compound, symmetry, case, theory, remark, result
a-InGaZnO₄ at a low density of 4.75 g/cm³, -, "O atom (bonded to 2 Ga and 1 Zn at 1.83 to 1.99 Å), melt-quench model no. 3, without defects", r²SCAN with semicore states, such values missed their lab check; a learned potential made the glass, ¹⁷O C_Q 5.29 MHz
4H-CSi, -, "C-Si pair (C_Si–Si_C), 4H polytype, charge 0, Cs symmetry, atom: the defect's Si, with 1 C and 3 Si as neighbours", DFT-r2SCAN, -, maximum eigenvalue of the atom's 3×3 on-site Hessian block (all other atoms frozen) 30.2 eV/Å²; on-site force constant along the intermediate principal axis (all other atoms fixed) 24.9 eV/Å²; on-site force constant along the softest direction (all other atoms fixed) 24.8 eV/Å²
"acetic acid adsorbed on hydroxylated wurtzite ZnO(10-10), with 3.0 terminal OH, 3.0 bridging OH and 3.0 H2O per nm²", -, "undissociated, 0.75 molecules/nm²", r²SCAN+rVV10, "at best metastable, as a reacted form is lower in r2SCAN+rVV10", "shortest H···O hydrogen-bond distance in O-H···O, adsorbate as donor 1.52 angstrom; maximum change in O–H bond length upon adsorption 0.065 angstrom; maximum change in C–O bond length upon adsorption -0.052 angstrom; maximum change in C–H bond length upon adsorption 0.007 angstrom"
a-InGaZnO (In:Ga:Zn = 2:1:3), -, "O atom (neighbours In at 2.00 Å (which has 6 O), In at 2.10 Å (6 O), In at 2.10 Å (5 O); 3.4 Å from the defect) at an O vacancy (charge 0; the missing O was bonded to 2 In and 2 Zn; nearest metals Zn at 1.6 Å, In at 1.7 Å, In at 2.4 Å, Zn at 2.4 Å and Zn at 3.7 Å)", r²SCAN ΔSCF, not checked against measurements; a learned potential made the glass, O 1s binding energy relative to the average for oxygen in the defect-free film -0.59 eV
"HfO₂(1̄11) (monoclinic, hydroxylated, 2.3 terminal OH nm⁻² + 2.3 bridging OH nm⁻²)", -, "surface O atom (bonded to 2 Hf, and to Hf of the adsorbate; 0.7 Å below the adsorbate-free surface's top heavy atom) beside the adsorbed product of the step O-H* + O-HfBr3* → (O)2HfBr2* + HBr (earlier: HfBr4 binds at O-H and loses Br as HBr), coverage = 0.76/nm2", HSE06 ΔSCF on r²SCAN+rVV10 geometries, "its lab check passed, but had no case like this; the product may have lower forms", O 1s XPS binding energy referred to the vacuum level of the surface before adsorption and calibrated to a single measured peak 535.26 eV; O 1s chemical shift referenced to the substrate's own O 1s line 0.06 eV
ZrO₂ in space group Pca2₁ (No. 29), -, "+1% biaxially strained (111) film, homogeneous polarization reversal, O ions traversing the metal planes, Pbcm path", DFT-PBEsol, not checked against measurements, activation barrier for ferroelectric switching 145.4 meV per formula unit; spontaneous polarization Ps (half the switched charge along c) 67.8 μC/cm²
NiAl, Pm-3m, "(111) surface, outer planes as cut: Ni/Al/Ni/Al at depths of 0.0/0.8/1.7/2.5 Å", optB88-vdW//rev-vdW-DF2, not checked against measurements, surface formation energy (at mid-range chemical potentials) 2.1 J/m2
a-InGaZnO (In:Ga:Zn = 1:3:2), -, "Zn atom (bonded to 5 O at 1.95 to 2.26 Å), melt-quench model no. 3, without defects", DFT-r2SCAN, such values missed their lab check; a learned potential made the glass, ⁶⁷Zn NMR quadrupolar coupling parameter C_Q 18.9 MHz; ηQ 0.77
(112̄0) 4H-SiC with a nitrided SiO₂ dielectric, -, Si atom (bonded to 4 C at 1.86 to 1.95 Å; 2.2 Å into the 4H-SiC from the interface) in a stack, PBEsol ΔSCF on HSE06 geometries, atoms' shifts narrowly missed their lab check; one small model of the interface; the frozen core made Si's shifts 12% too large in test molecules, "Si 2p core-electron binding energy shift (ΔCEBE), with the 4H-SiC interior average set to zero 0.09 eV; Si 2p ΔBE (initial state only, vs. 4H-SiC interior average) 0.03 eV; total minus initial-state Si 2p core-level shift (both relative to the mean line inside the 4H-SiC) 0.06 eV"
amorphous SiBCN with 8% H (modelled as Si28B24N54C8H10), -, "reaction Si-N + H2 → Si-H + H-N of one molecule with one Si-N bond, at one 1.97 Å bond picked for a low transition state, with the attacked Si bonded to 4 N, and the leaving N to 1 B and 3 Si at angles of 82°, 106° and 126° to the bond, in the product", r²SCAN+rVV10, the glass is a bond-switching model, attacked-Si Bader charge 3.04 e; Bader charge on the leaving N atom -2.05 e; QTAIM charge of the molecule's attacking H atom -0.67 e; net atomic charge of the transferred H from Bader analysis 0.44 e
OH-terminated amorphous SiO₂ (4.1 OH nm⁻²), -, "reaction [C7H17NO2Si]H* + MoCl5 → [C7H17NO2Si]MoCl4* + HCl at a full inhibitor layer of (3-aminopropyl)triethoxysilane (bound by APTES + H* → SiC7H18NO2* + C2H6O; 1.4 per nm²), slab cell with a surface area of 1.45 nm²", rev-vdW-DF2//r²SCAN+rVV10, not checked against measurements; one patch of a glass that a learned potential made; the slab has a lower form, "reaction energy with the products still adsorbed, referenced to the separated reactants -0.50 eV"
CH₃F on the fully Si–H terminated Si(111) surface, -, "undissociated, 0.87 molecules/nm²", r²SCAN+rVV10, -, surface deformation energy 0.01 eV; E_def(adsorbate) 0.00 eV; E_int between the deformed adsorbate and surface -0.16 eV; non-local van der Waals contribution to the adsorption energy -0.10 eV; zero-point vibrational energy difference upon adsorption 0.02 eV; highest harmonic vibrational frequency of the adsorbate 3112 cm⁻¹